Relaxed structures from a DFT study of these cases:
- a Si vacancy with added H near the interface of Si3N4 on Si(001)
- a Si vacancy near the interface of Si3N4 on Si(001)

They can include metastable forms and reference structures, such as a clean host or a free molecule. Learned potentials proposed many of the starting structures, and made any amorphous part.

A periodic cell (H19N72Si162, charge +1), relaxed in r2SCAN:
253
Lattice="11.5491 0 0 0 11.5491 0 0.5542 0.4135 28.1478" pbc="T T T"
N 6.849 3.541 0.022
Si 6.547 8.966 0.034
N 11.393 5.047 0.1
N 6.538 10.653 0.114
H 0.082 6.018 0.26
N 4.026 3.954 0.449
N 4.146 0.249 0.568
Si 9.705 0.466 0.792
Si 9.912 4.573 0.979
Si 9.713 8.48 0.954
Si 2.473 3.471 1.136
Si 5.628 3.808 1.203
Si 2.541 11.53 1.231
Si 2.821 7.725 1.329
Si 5.635 11.428 1.405
Si 5.215 7.838 1.545
Si 9.97 2.374 2.215
Si 2.132 5.664 2.349
Si 9.774 6.4 2.38
Si 5.89 5.81 2.506
Si 9.642 10.204 2.485
Si 5.994 1.925 2.57
Si 2.178 9.638 2.577
Si 2.275 1.813 2.702
Si 5.725 9.683 2.925
Si 8.043 2.152 3.722
Si 0.194 6.048 3.702
Si 0.21 2.139 3.785
Si 7.882 6.041 3.773
Si 0.114 9.868 3.768
Si 3.981 5.761 3.893
Si 7.836 9.831 3.954
Si 4.159 1.919 4.056
Si 3.858 9.716 4.228
Si 0.208 4.097 5.109
Si 7.952 4.067 5.118
Si 0.195 7.91 5.149
Si 0.189 0.21 5.192
Si 7.915 0.255 5.224
Si 4.074 3.916 5.306
Si 3.981 7.678 5.336
Si 7.872 7.867 5.253
Si 4.03 0.106 5.494
Si 9.858 4.033 6.512
Si 9.836 0.157 6.597
Si 2.092 4.005 6.566
Si 6.052 4.007 6.571
Si 2.051 7.814 6.627
Si 5.967 7.799 6.633
Si 9.839 7.832 6.558
Si 2.04 0.178 6.689
Si 6.041 0.159 6.687
Si 9.852 2.126 7.913
Si 9.861 5.914 7.939
Si 9.844 9.743 7.949
Si 2.08 2.127 7.989
Si 6.017 2.12 7.983
Si 2.099 5.895 7.977
Si 6.021 5.885 8.007
Si 2.108 9.74 7.977
Si 6.012 9.73 7.987
Si 4.053 2.119 9.298
Si 7.956 2.116 9.313
Si 11.728 2.117 9.347
Si 4.045 5.893 9.324
Si 0.209 9.712 9.348
Si 4.059 9.738 9.313
Si 7.936 9.708 9.347
Si 0.205 5.871 9.352
Si 7.975 5.87 9.351
Si 7.954 0.161 10.602
Si 0.222 11.691 10.62
Si 4.078 11.7 10.594
Si 4.052 4.001 10.729
Si 0.225 7.777 10.735
Si 4.074 7.809 10.708
Si 7.924 7.775 10.731
Si 0.224 4.001 10.774
Si 7.983 3.979 10.776
Si 2.161 0.184 11.942
Si 6.018 0.19 11.914
Si 9.867 11.646 11.967
Si 2.151 3.985 12.149
Si 5.998 4.037 12.066
Si 2.154 7.745 12.112
Si 9.857 7.694 12.098
Si 5.989 7.761 12.098
Si 9.915 3.909 12.195
Si 6.09 9.814 13.226
Si 6.014 2.077 13.321
Si 9.818 9.731 13.315
Si 2.184 9.831 13.287
Si 2.229 2.006 13.443
Si 10.022 1.88 13.469
Si 9.818 5.835 13.583
Si 2.181 5.867 13.612
Si 5.917 5.864 13.589
Si 11.779 9.475 14.49
Si 4.177 9.943 14.503
Si 7.974 1.931 14.575
Si 7.928 9.691 14.693
Si 4.16 2.179 14.785
Si 0.441 1.655 14.922
Si 7.85 5.785 14.947
Si 11.766 5.815 14.929
Si 4.042 5.894 15.148
Si 4.098 8.222 15.977
Si 8.071 11.645 15.985
Si 4.311 11.761 15.985
Si 7.882 3.67 16.096
Si 11.69 3.698 16.072
Si 7.786 7.828 16.147
Si 11.786 7.881 16.209
Si 3.982 3.755 16.607
H 3.142 11.764 16.905
H 9.696 9.798 17.125
Si 0.713 0.335 17.258
Si 9.796 3.096 17.333
Si 9.722 8.309 17.342
Si 2.218 8.783 17.263
Si 6.207 11.662 17.393
Si 9.826 0.611 17.462
Si 5.909 8.526 17.451
Si 6.164 3.193 17.648
Si 1.694 3.3 17.738
N 1.561 10.373 17.959
N 6.107 10.107 18.192
N 1.164 1.667 18.378
N 2.769 7.55 18.436
N 6.305 1.533 18.453
N 5.659 7.368 18.708
H 6.359 6.633 18.772
H 11.605 7.307 18.813
N 9.777 4.016 18.875
N 6.625 4.338 18.931
N 1.293 4.552 18.937
H 6.779 10.03 18.969
Si 4.154 6.89 19.349
N 3.976 5.154 19.392
Si 1.373 7.439 19.453
Si 9.785 11.177 19.596
Si 8.195 4.077 19.68
Si 9.707 8.737 19.672
N 10.99 9.915 19.667
Si 1.123 10.235 19.711
Si 11.292 4.287 19.767
Si 0.609 1.401 20.079
Si 6.39 1.697 20.217
Si 5.321 4.329 20.156
Si 2.431 4.975 20.229
N 8.578 10.068 20.174
N 10.531 0.88 20.441
N 1.73 8.862 20.401
H 9.914 1.661 20.646
N 7.791 2.635 20.631
N 5.067 2.725 20.664
N 0.441 2.965 20.668
N 1.722 6.445 20.742
N 1.545 11.607 20.727
H 3.968 10.32 20.843
N 9.18 7.759 21.008
N 8.354 5.063 21.092
N 4.14 7.235 21.133
H 5.978 8.587 21.191
N 10.925 5.124 21.268
N 5.948 0.579 21.497
Si 2.576 7.836 21.46
N 5.729 5.134 21.632
H 6.486 5.804 21.573
Si 9.548 6.17 21.694
Si 8.229 9.192 21.654
N 3.032 4.446 21.778
N 6.51 9.199 21.809
N 3.924 10.445 21.855
Si 8.248 3.615 22.012
Si 4.842 1.823 22.136
Si 11.21 3.548 22.059
Si 4.245 5.763 22.183
Si 2.589 11.528 22.182
N 3.124 1.625 22.329
Si 5.631 10.6 22.303
N 9.748 2.838 22.399
H 11.523 8.845 22.501
Si 2.467 3.16 22.807
H 10.967 11.62 22.791
N 11.259 8.005 23.008
N 2.364 8.146 23.049
N 0.789 3.086 23.215
N 8.905 9.545 23.249
N 9.27 6.426 23.43
N 7.941 3.828 23.724
N 8.19 0.97 23.849
N 5.403 2.062 23.794
Si 9.785 8.098 23.831
N 2.049 10.889 23.765
N 10.848 11.545 23.803
Si 9.072 2.442 23.915
N 4.189 5.998 23.892
Si 1.074 7.471 23.877
N 6.004 10.864 24.003
N 1.332 5.831 24.065
H 4.39 7.956 24.228
Si 9.189 11.101 24.175
N 3.06 3.572 24.342
Si 2.629 9.299 24.272
Si 6.554 0.916 24.436
H 0.568 5.328 24.51
Si 8.36 5.344 24.489
Si 2.797 5.244 24.728
N 4.26 8.868 24.659
Si 11.961 2.777 24.838
Si 0.762 11.574 24.758
N 7.017 6.331 24.88
Si 4.435 2.83 25.047
Si 5.464 5.679 24.999
N 10.253 2.538 25.075
N 1.376 8.47 25.274
Si 5.518 9.799 25.28
N 1.268 1.515 25.525
N 10.08 8.418 25.547
N 5.211 4.173 25.766
N 11.924 4.119 25.897
N 8.786 10.859 25.853
N 9.091 4.91 26.016
N 11.874 10.738 26.133
N 6.557 1.039 26.183
Si 11.649 9.058 26.238
N 3.903 1.762 26.3
Si 10.286 3.751 26.252
N 6.96 8.862 26.281
Si 8.802 9.245 26.348
Si 6.743 7.099 26.44
N 2.79 5.362 26.472
N 4.721 10.607 26.521
N 5.162 6.552 26.556
Si 2.286 1.738 26.931
Si 7.982 0.41 27.026
Si 5.016 0.665 26.99
H 4.003 10.073 26.993
Si 4.421 5.088 27.055
Si 1.399 4.599 27.154
H 10.242 3.28 27.634
Si 8.563 5.105 27.683
N 7.761 6.6 27.689
Si 11.988 11.089 27.812
N 9.019 1.34 27.906
N 2.04 3.203 27.934
H 2.986 8.318 28.048
N 11.598 9.259 28.009
N 2.026 11.9 27.99
H 7.75 2.989 28.116
H 8.355 7.33 28.073
N 8.832 9.017 28.059

A periodic cell (H19N72Si162, net moment 1 μB), relaxed in r2SCAN:
253
Lattice="11.5491 0 0 0 11.5491 0 0.5542 0.4135 28.1478" pbc="T T T"
N 6.852 3.519 0.028
Si 6.561 8.938 0.034
N 11.398 5.006 0.072
N 6.559 10.627 0.118
H 0.096 5.976 0.232
N 4.032 3.927 0.458
N 4.159 0.216 0.567
Si 9.714 0.45 0.786
Si 9.925 4.542 0.973
Si 9.719 8.459 0.962
Si 2.473 3.451 1.134
Si 5.633 3.795 1.213
Si 2.549 11.515 1.231
Si 2.818 7.723 1.334
Si 5.649 11.409 1.407
Si 5.215 7.831 1.549
Si 9.966 2.362 2.217
Si 2.128 5.663 2.351
Si 9.773 6.38 2.371
Si 5.886 5.806 2.514
Si 9.633 10.199 2.477
Si 5.99 1.917 2.58
Si 2.17 9.638 2.582
Si 2.269 1.806 2.703
Si 5.721 9.678 2.931
Si 8.034 2.172 3.731
Si 0.187 6.062 3.706
Si 0.203 2.155 3.789
Si 7.877 6.055 3.779
Si 0.102 9.889 3.768
Si 3.97 5.779 3.902
Si 7.83 9.854 3.958
Si 4.146 1.944 4.062
Si 3.849 9.741 4.228
Si 0.189 4.117 5.118
Si 7.934 4.09 5.134
Si 0.17 0.233 5.194
Si 7.898 0.279 5.23
Si 0.171 7.935 5.15
Si 4.056 3.941 5.324
Si 3.959 7.71 5.34
Si 7.858 7.894 5.255
Si 4.009 0.133 5.499
Si 9.838 4.074 6.532
Si 9.818 0.197 6.603
Si 2.066 4.049 6.581
Si 6.03 4.055 6.596
Si 2.023 7.863 6.629
Si 5.942 7.854 6.631
Si 9.817 7.877 6.569
Si 2.015 0.218 6.692
Si 6.017 0.205 6.692
Si 9.826 2.163 7.927
Si 2.043 2.166 7.998
Si 5.987 2.158 8.002
Si 2.057 5.953 7.983
Si 5.986 5.957 8.015
Si 9.829 5.967 7.956
Si 2.069 9.791 7.987
Si 5.98 9.786 7.996
Si 9.818 9.795 7.962
Si 4.011 2.17 9.311
Si 7.929 2.161 9.331
Si 4.003 5.989 9.325
Si 4.019 9.81 9.321
Si 11.696 2.165 9.369
Si 7.929 5.978 9.365
Si 11.718 5.961 9.373
Si 7.902 9.786 9.355
Si 11.723 9.782 9.373
Si 4.014 0.211 10.629
Si 7.926 0.215 10.65
Si 11.73 0.203 10.668
Si 3.996 4.083 10.698
Si 7.916 4.062 10.741
Si 4.006 7.899 10.728
Si 11.722 4.075 10.764
Si 7.92 7.888 10.766
Si 11.735 7.863 10.775
Si 5.961 0.244 11.936
Si 2.109 0.232 12.016
Si 5.93 4.093 12.031
Si 9.834 11.709 12.043
Si 2.109 4.09 12.125
Si 9.825 4.062 12.143
Si 5.944 7.87 12.077
Si 2.106 7.915 12.171
Si 9.835 7.909 12.174
Si 5.889 2.146 13.32
Si 6.027 9.886 13.279
Si 2.136 2.127 13.423
Si 9.877 2.062 13.394
Si 2.062 9.927 13.45
Si 5.909 5.944 13.498
Si 9.764 5.976 13.542
Si 9.919 9.872 13.527
Si 2.132 5.972 13.579
Si 7.852 2.034 14.546
Si 4.101 10.021 14.574
Si 7.893 9.759 14.704
Si 11.801 2.015 14.81
Si 4.031 2.177 14.825
Si 7.797 5.888 14.901
Si 11.706 6.06 14.885
Si 4.067 5.992 15.021
Si 11.81 10.012 15.037
Si 7.803 11.736 15.937
Si 11.578 3.974 16.017
Si 4.149 8.206 15.958
Si 7.826 3.784 16.055
Si 4.045 11.784 16.116
Si 7.777 7.88 16.16
Si 11.857 7.993 16.254
Si 4.09 3.93 16.475
Si 11.692 0.449 16.645
H 9.585 9.775 17.146
Si 9.726 3.209 17.289
Si 9.754 8.287 17.306
Si 9.517 0.744 17.407
Si 1.85 4.008 17.421
Si 2.388 8.602 17.38
Si 5.991 11.692 17.413
Si 5.909 8.523 17.472
Si 6.173 3.234 17.657
N 2.128 10.071 18.137
H 1.896 0.807 18.161
N 0.913 1.092 18.212
N 6.088 10.126 18.193
N 6.255 1.564 18.452
N 2.767 7.304 18.512
N 5.651 7.355 18.734
N 9.759 4.061 18.852
N 1.326 4.55 18.95
H 6.411 6.694 18.86
H 11.582 7.16 18.906
H 6.837 10.082 18.897
N 6.636 4.336 18.962
N 4.012 5.061 19.444
Si 4.177 6.798 19.393
N 11.095 9.89 19.427
Si 1.362 7.337 19.528
Si 9.827 11.096 19.475
Si 9.832 8.662 19.61
Si 1.289 10.125 19.604
Si 8.207 4.075 19.689
Si 11.29 4.213 19.716
Si 0.524 1.192 19.992
N 8.678 9.964 20.102
Si 6.411 1.672 20.217
Si 5.359 4.277 20.208
Si 2.473 4.912 20.29
N 10.481 0.721 20.475
N 0.414 2.819 20.518
N 1.626 8.744 20.517
N 7.817 2.612 20.613
H 9.874 1.49 20.742
N 5.101 2.681 20.708
N 1.595 11.53 20.687
N 1.731 6.34 20.826
H 4.005 10.227 20.82
N 9.311 7.705 20.991
H 6.094 8.616 21.049
N 8.394 5.03 21.112
N 10.967 5.003 21.243
N 4.151 7.154 21.169
N 5.995 0.529 21.491
Si 2.575 7.749 21.503
H 6.516 5.768 21.616
Si 8.324 9.139 21.6
N 5.772 5.085 21.677
Si 9.624 6.109 21.692
N 3.079 4.356 21.813
N 6.594 9.16 21.752
N 3.972 10.374 21.832
Si 11.251 3.408 21.976
Si 8.293 3.566 22.004
Si 2.618 11.45 22.147
Si 4.88 1.754 22.15
Si 4.278 5.705 22.212
N 3.169 1.54 22.342
Si 5.683 10.536 22.275
N 9.778 2.751 22.377
H 11.587 8.723 22.444
Si 2.512 3.067 22.818
H 11.002 11.522 22.78
N 11.309 7.945 23.033
N 2.418 8.065 23.098
N 0.822 2.981 23.156
N 8.952 9.494 23.224
N 9.314 6.372 23.427
N 7.991 3.772 23.715
N 8.218 0.911 23.844
N 5.437 2.007 23.804
Si 9.826 8.052 23.824
N 2.078 10.82 23.752
N 10.88 11.491 23.793
Si 9.106 2.377 23.9
N 4.215 5.931 23.914
Si 1.112 7.411 23.91
N 6.039 10.799 23.986
N 1.36 5.767 24.066
H 4.419 7.904 24.246
Si 9.221 11.044 24.163
Si 2.661 9.242 24.29
Si 6.583 0.854 24.43
N 3.074 3.502 24.359
H 0.589 5.255 24.482
Si 8.398 5.292 24.481
Si 2.821 5.179 24.731
N 4.291 8.811 24.684
Si 0.796 11.516 24.743
Si 11.991 2.719 24.8
N 7.049 6.272 24.879
Si 5.497 5.617 25.009
N 10.286 2.481 25.058
Si 4.463 2.772 25.055
N 1.406 8.416 25.307
Si 5.552 9.75 25.277
N 1.298 1.463 25.505
N 10.102 8.374 25.548
N 5.234 4.115 25.779
N 8.81 10.814 25.846
N 11.956 4.06 25.866
N 9.119 4.848 26.014
N 11.901 10.696 26.129
N 6.578 0.985 26.175
Si 10.321 3.692 26.238
Si 11.669 9.018 26.248
N 3.925 1.709 26.302
N 6.983 8.818 26.276
Si 8.823 9.202 26.346
Si 6.772 7.053 26.436
N 2.812 5.318 26.471
N 4.754 10.559 26.521
N 5.196 6.497 26.56
Si 2.304 1.697 26.92
Si 5.038 0.616 26.992
H 4.028 10.023 26.979
Si 8.005 11.92 27.019
Si 1.414 4.553 27.136
Si 4.439 5.044 27.058
H 10.306 3.24 27.628
Si 8.585 5.061 27.678
N 7.797 6.564 27.68
Si 12.001 11.062 27.808
N 9.036 1.318 27.885
N 2.055 3.163 27.923
N 11.604 9.236 28.017
N 2.039 11.869 27.986
H 7.739 2.963 28.12
H 8.387 7.295 28.067
H 2.988 8.32 28.052
N 8.844 8.986 28.058

A periodic cell (H19N72Si162, net moment 1 μB), relaxed in r2SCAN:
253
Lattice="11.5491 0 0 0 11.5491 0 0.5542 0.4135 28.1478" pbc="T T T"
N 6.877 3.541 0.031
Si 6.584 8.954 0.028
N 11.418 5.037 0.109
N 6.582 10.642 0.13
H 0.102 6.009 0.271
N 4.048 3.949 0.463
N 4.169 0.217 0.574
Si 9.735 0.457 0.793
Si 9.746 8.478 0.943
Si 9.93 4.562 0.976
Si 2.491 3.468 1.141
Si 5.65 3.803 1.211
Si 2.557 11.522 1.231
Si 2.82 7.72 1.33
Si 5.656 11.408 1.412
Si 5.223 7.834 1.536
Si 9.967 2.366 2.228
Si 2.126 5.662 2.358
Si 9.773 6.392 2.383
Si 5.884 5.807 2.516
Si 9.643 10.191 2.488
Si 5.991 1.915 2.579
Si 2.16 9.631 2.577
Si 2.268 1.808 2.705
Si 5.716 9.666 2.934
Si 8.032 2.148 3.735
Si 0.178 6.035 3.717
Si 0.199 2.131 3.799
Si 7.874 6.038 3.78
Si 0.095 9.857 3.783
Si 3.964 5.758 3.9
Si 7.826 9.826 3.956
Si 4.141 1.916 4.06
Si 3.834 9.718 4.223
Si 0.165 4.088 5.136
Si 7.916 4.062 5.134
Si 0.151 0.202 5.208
Si 7.883 0.248 5.234
Si 0.145 7.899 5.174
Si 4.03 3.909 5.316
Si 3.931 7.682 5.335
Si 7.838 7.866 5.262
Si 3.988 0.102 5.5
Si 9.807 4.028 6.548
Si 9.792 0.147 6.616
Si 2.047 4.002 6.588
Si 6.002 4.003 6.577
Si 2.002 7.816 6.64
Si 5.909 7.812 6.618
Si 9.781 7.821 6.592
Si 1.997 0.172 6.702
Si 5.994 0.155 6.69
Si 9.785 2.11 7.943
Si 2.014 2.117 8.007
Si 5.948 2.11 7.992
Si 2.024 5.897 7.993
Si 5.927 5.899 7.981
Si 9.768 5.905 7.991
Si 2.038 9.741 7.999
Si 5.938 9.73 7.992
Si 9.772 9.741 7.981
Si 3.983 2.106 9.317
Si 7.874 2.097 9.336
Si 3.977 5.913 9.324
Si 3.988 9.74 9.33
Si 11.662 2.101 9.373
Si 7.821 5.894 9.364
Si 11.681 5.884 9.382
Si 7.841 9.706 9.366
Si 11.683 9.707 9.377
Si 3.978 11.692 10.63
Si 7.829 11.692 10.645
Si 3.958 4.011 10.711
Si 3.977 7.813 10.724
Si 11.682 11.68 10.661
Si 7.793 3.984 10.757
Si 11.684 3.996 10.783
Si 7.807 7.788 10.767
Si 11.69 7.782 10.778
Si 9.75 11.637 11.986
Si 2.069 11.698 11.998
Si 5.891 11.716 11.99
Si 5.83 3.936 12.13
Si 2.09 3.994 12.146
Si 9.732 4.031 12.095
Si 5.86 7.787 12.149
Si 9.738 7.755 12.117
Si 2.087 7.788 12.152
Si 9.682 2.031 13.275
Si 2.082 2.015 13.432
Si 9.738 9.727 13.37
Si 2.048 9.807 13.378
Si 5.904 9.828 13.361
Si 5.675 1.974 13.491
Si 5.862 5.823 13.546
Si 2.126 5.87 13.603
Si 9.761 5.883 13.582
Si 7.735 1.968 14.569
Si 11.616 2.044 14.577
Si 7.819 9.712 14.723
Si 11.655 9.768 14.712
Si 3.981 9.925 14.713
Si 7.783 5.797 14.927
Si 11.732 5.917 14.958
Si 3.774 1.833 15.114
Si 4.04 5.742 15.085
Si 4.268 7.995 15.885
Si 7.699 11.687 15.987
Si 11.451 11.745 15.958
Si 7.825 3.707 16.094
Si 11.682 3.82 16.075
Si 7.841 7.813 16.159
Si 0.345 7.964 16.207
Si 3.933 3.709 16.599
Si 3.646 11.268 16.726
H 1.092 0.301 16.823
H 9.628 9.785 17.053
Si 2.53 8.559 17.242
Si 9.578 0.717 17.297
Si 9.779 3.173 17.293
Si 9.823 8.313 17.289
Si 5.991 8.427 17.481
Si 5.9 11.584 17.533
Si 6.133 3.159 17.671
Si 1.766 3.399 17.772
N 2.567 10.238 17.885
N 6.174 10.005 18.264
N 6.258 1.493 18.504
N 1.585 1.884 18.46
N 2.848 7.363 18.462
H 6.37 6.455 18.679
N 5.731 7.247 18.718
N 9.797 4.029 18.871
N 6.624 4.309 18.946
N 1.279 4.711 18.917
H 11.629 7.343 18.894
H 6.976 9.972 18.902
N 11.369 9.995 19.205
Si 4.225 6.795 19.383
Si 10.122 11.224 19.35
N 3.995 5.082 19.461
Si 1.442 7.419 19.462
Si 1.548 10.303 19.469
Si 10.049 8.771 19.574
Si 8.22 4.092 19.665
Si 11.336 4.312 19.756
Si 0.905 1.499 19.951
N 9.01 10.127 20.121
N 10.82 0.912 20.232
Si 6.439 1.704 20.249
Si 5.349 4.298 20.208
Si 2.415 4.976 20.278
N 1.863 8.887 20.335
H 10.17 1.645 20.495
N 7.841 2.652 20.622
N 1.813 11.633 20.602
N 5.118 2.71 20.728
N 0.557 3.025 20.675
N 1.761 6.477 20.806
N 9.42 7.808 20.937
H 4.093 10.248 20.855
H 6.253 8.732 20.957
N 8.401 5.095 21.07
N 4.213 7.208 21.15
N 10.968 5.126 21.276
Si 2.66 7.862 21.441
N 6.045 0.597 21.543
Si 8.484 9.266 21.544
H 6.513 5.805 21.591
N 6.747 9.298 21.646
N 5.779 5.112 21.676
Si 9.623 6.197 21.653
N 3.058 4.45 21.823
N 4.063 10.412 21.863
Si 11.278 3.545 22.046
Si 8.325 3.634 21.984
Si 2.71 11.511 22.133
Si 4.913 1.815 22.182
Si 4.285 5.752 22.199
Si 5.778 10.592 22.274
N 3.2 1.61 22.38
N 9.812 2.818 22.371
H 11.611 8.84 22.497
Si 2.521 3.146 22.827
H 11.042 11.643 22.783
N 11.339 8.017 23.023
N 2.434 8.162 23.037
N 0.84 3.08 23.226
N 9.022 9.578 23.212
N 9.304 6.463 23.396
N 8.017 3.846 23.699
N 2.123 10.889 23.736
N 5.47 2.05 23.837
Si 9.853 8.116 23.81
N 10.923 11.576 23.795
N 8.254 0.974 23.86
Si 9.131 2.449 23.89
N 4.23 5.994 23.914
Si 1.154 7.474 23.869
N 6.107 10.829 23.995
N 1.386 5.834 24.078
H 4.446 7.945 24.225
Si 9.266 11.112 24.166
Si 2.7 9.306 24.258
Si 6.621 0.896 24.443
N 3.112 3.562 24.368
H 0.608 5.34 24.503
Si 8.411 5.367 24.46
Si 2.843 5.235 24.738
N 4.324 8.856 24.661
Si 0.842 11.576 24.736
Si 12.003 2.773 24.84
N 7.057 6.33 24.882
Si 5.507 5.671 25.009
N 10.295 2.544 25.07
Si 4.487 2.822 25.069
N 1.45 8.474 25.273
Si 5.583 9.787 25.27
N 1.319 1.516 25.528
N 10.133 8.416 25.538
N 5.258 4.169 25.79
N 8.846 10.855 25.85
N 11.963 4.117 25.903
N 9.13 4.925 26.004
N 11.936 10.737 26.114
N 6.602 1.013 26.193
Si 10.32 3.761 26.238
Si 11.707 9.058 26.219
N 3.95 1.757 26.323
N 7.011 8.857 26.281
Si 8.855 9.241 26.34
Si 6.786 7.094 26.441
N 2.828 5.36 26.487
N 4.772 10.593 26.509
N 5.207 6.547 26.571
Si 2.327 1.738 26.933
H 4.033 10.06 26.948
Si 5.056 0.646 26.994
Si 8.026 11.945 27.029
Si 4.457 5.087 27.066
Si 1.433 4.598 27.159
H 10.253 3.284 27.62
Si 8.593 5.1 27.673
N 7.795 6.597 27.699
Si 12.022 11.089 27.794
N 9.052 1.335 27.911
N 2.069 3.199 27.938
H 2.985 8.304 28.049
N 11.629 9.265 27.997
N 2.055 11.9 27.987
H 7.771 2.987 28.12
H 8.405 7.322 28.066
N 8.87 9.009 28.052
